First-principles data

When Sn6IrMg6La4 in Im-3m, #229 is calculated with a learned potential, on a structure that the potential relaxed and DFT didn't, the equilibrium volume V_0 from ML force field relaxation only (no DFT relaxation) is 24.36 Å³/atom, the formation energy from a machine-learning potential on its own relaxed structure without DFT relaxation is -0.586 eV per atom and the ΔE_MLIP vs. competing phases (MLIP-relaxed, not DFT-relaxed) is 65 meV per atom.
When NbSc4Ca2Ba3O13 in P4/mmm, #123 is calculated with a learned potential, on a structure that the potential relaxed and DFT didn't, the equilibrium volume V_0 from ML force field relaxation only (no DFT relaxation) is 13.88 Å³/atom, the formation energy from a machine-learning potential on its own relaxed structure without DFT relaxation is -3.457 eV per atom and the ΔE_MLIP vs. competing phases (MLIP-relaxed, not DFT-relaxed) is 93 meV per atom.
When Pt2La2BaB2ON2 in I4/mmm, #139 is calculated with a learned potential, on a structure that the potential relaxed and DFT didn't, the equilibrium volume V_0 from ML force field relaxation only (no DFT relaxation) is 15.51 Å³/atom, the formation energy from a machine-learning potential on its own relaxed structure without DFT relaxation is -1.475 eV per atom and the ΔE_MLIP vs. competing phases (MLIP-relaxed, not DFT-relaxed) is 100 meV per atom.
When Bi3Sr2O6 in Amm2, #38 is calculated with a learned potential, on a structure that the potential relaxed and DFT didn't, the equilibrium volume V_0 from ML force field relaxation only (no DFT relaxation) is 18.12 Å³/atom, the formation energy from a machine-learning potential on its own relaxed structure without DFT relaxation is -1.918 eV per atom and the ΔE_MLIP vs. competing phases (MLIP-relaxed, not DFT-relaxed) is 19 meV per atom.
We ran a learned potential, on a structure that the potential relaxed and DFT didn't on PbMg34B70 in P6/m, #175 and found that its equilibrium volume V_0 from ML force field relaxation only (no DFT relaxation) is 9.57 Å³/atom, its formation energy from a machine-learning potential on its own relaxed structure without DFT relaxation is -0.131 eV per atom and its ΔE_MLIP vs. competing phases (MLIP-relaxed, not DFT-relaxed) is 34 meV per atom.
When NbZr2P in P4_2/n, #86 is calculated with a learned potential, on a structure that the potential relaxed and DFT didn't, the equilibrium volume V_0 from ML force field relaxation only (no DFT relaxation) is 18.20 Å³/atom, the formation energy from a machine-learning potential on its own relaxed structure without DFT relaxation is -0.796 eV per atom and the ΔE_MLIP vs. competing phases (MLIP-relaxed, not DFT-relaxed) is 123 meV per atom.
When Ni17B8 in Fm-3m, #225 is calculated with a learned potential, on a structure that the potential relaxed and DFT didn't, the equilibrium volume V_0 from ML force field relaxation only (no DFT relaxation) is 9.41 Å³/atom, the formation energy from a machine-learning potential on its own relaxed structure without DFT relaxation is -0.136 eV per atom and the ΔE_MLIP vs. competing phases (MLIP-relaxed, not DFT-relaxed) is 144 meV per atom.
When LiMg2Pt3 in P63/mmc is calculated with a learned potential, on a structure that the potential relaxed and DFT didn't, the equilibrium volume V_0 from ML force field relaxation only (no DFT relaxation) is 15.55 Å³/atom, the formation energy from a machine-learning potential on its own relaxed structure without DFT relaxation is -0.612 eV per atom and the ΔE_MLIP vs. competing phases (MLIP-relaxed, not DFT-relaxed) is 118 meV per atom.
We ran a learned potential, on a structure that the potential relaxed and DFT didn't on In2Nb3O6 in P-62m and found that its equilibrium volume V_0 from ML force field relaxation only (no DFT relaxation) is 13.83 Å³/atom, its formation energy from a machine-learning potential on its own relaxed structure without DFT relaxation is -2.102 eV per atom and its ΔE_MLIP vs. competing phases (MLIP-relaxed, not DFT-relaxed) is 163 meV per atom.
We ran a learned potential, on a structure that the potential relaxed and DFT didn't on IrGa4Ge in I4/mcm and found that its equilibrium volume V_0 from ML force field relaxation only (no DFT relaxation) is 16.84 Å³/atom, its formation energy from a machine-learning potential on its own relaxed structure without DFT relaxation is -0.216 eV per atom and its ΔE_MLIP vs. competing phases (MLIP-relaxed, not DFT-relaxed) is 102 meV per atom.
We ran a learned potential, on a structure that the potential relaxed and DFT didn't on BiAl2CaBa4 in I4/mcm, #140 and found that its equilibrium volume V_0 from ML force field relaxation only (no DFT relaxation) is 39.88 Å³/atom, its formation energy from a machine-learning potential on its own relaxed structure without DFT relaxation is -0.458 eV per atom and its ΔE_MLIP vs. competing phases (MLIP-relaxed, not DFT-relaxed) is 38 meV per atom.
When YB3 in Cmmm, #65 is calculated with a learned potential, on a structure that the potential relaxed and DFT didn't, the equilibrium volume V_0 from ML force field relaxation only (no DFT relaxation) is 11.22 Å³/atom, the formation energy from a machine-learning potential on its own relaxed structure without DFT relaxation is -0.437 eV per atom and the ΔE_MLIP vs. competing phases (MLIP-relaxed, not DFT-relaxed) is 206 meV per atom.
When TaSr2F9 in P-62m, #189 is calculated with a learned potential, on a structure that the potential relaxed and DFT didn't, the equilibrium volume V_0 from ML force field relaxation only (no DFT relaxation) is 12.28 Å³/atom, the formation energy from a machine-learning potential on its own relaxed structure without DFT relaxation is -3.809 eV per atom and the ΔE_MLIP vs. competing phases (MLIP-relaxed, not DFT-relaxed) is 68 meV per atom.
We ran a learned potential, on a structure that the potential relaxed and DFT didn't on TlTaN2 in Pbca and found that its equilibrium volume V_0 from ML force field relaxation only (no DFT relaxation) is 17.94 Å³/atom, its formation energy from a machine-learning potential on its own relaxed structure without DFT relaxation is -0.464 eV per atom and its ΔE_MLIP vs. competing phases (MLIP-relaxed, not DFT-relaxed) is 250 meV per atom.
We ran a learned potential, on a structure that the potential relaxed and DFT didn't on MgHfO3 in R-3 and found that its equilibrium volume V_0 from ML force field relaxation only (no DFT relaxation) is 11.40 Å³/atom, its formation energy from a machine-learning potential on its own relaxed structure without DFT relaxation is -3.522 eV per atom and its ΔE_MLIP vs. competing phases (MLIP-relaxed, not DFT-relaxed) is 72 meV per atom.
When SrCa2O4 in I4/mmm is calculated with a learned potential, on a structure that the potential relaxed and DFT didn't, the equilibrium volume V_0 from ML force field relaxation only (no DFT relaxation) is 13.99 Å³/atom, the formation energy from a machine-learning potential on its own relaxed structure without DFT relaxation is -2.763 eV per atom and the ΔE_MLIP vs. competing phases (MLIP-relaxed, not DFT-relaxed) is 70 meV per atom.